Task: estimate the PBE0 result for Mo$_{2}$W$_{4}$Y$_{5}$O$_{26}$ (P$\bar{1}$).
Answer: E$_{g}$^PBE0 2.87 eV

Q: What does PBE0 give for Gd2O3 (Ia-3)?
A: The E$_{g}$^PBE0 is 5.87 eV.
In the lab, it shows a band gap of 5.6 eV.

Q: What does PBE0 give for GeS2 (I213)?
A: The E$_{g}$^PBE0 is 4.46 eV.
Measurements on GeS2 (amorphous) find an optical gap of 3.07 eV.

Q: What does PBE0 give for Al$_{5}$Sc$_{4}$YLa$_{5}$SiO$_{23}$N (C2)?
A: The E$_{g}$^PBE0 is 4.29 eV.